Computed values

Ta in place of one Si atom 0.6 Å below the Ni-terminated δ-Ni2Si(100) surface, axes b < a < c
functional: rev-vdW-DF2
remark: this method missed its lab check on pure metals; the clean slab may be magnetic
E_f(Ta_Si) with respect to solid Ta and Si: 1.64 eV

Ru_Mo defect 5.2 Å below the Mo(111) surface
functional: rev-vdW-DF2
remark: this method missed its lab check on pure metals
E_f(Ru_Mo) with respect to solid Ru and Mo: 0.56 eV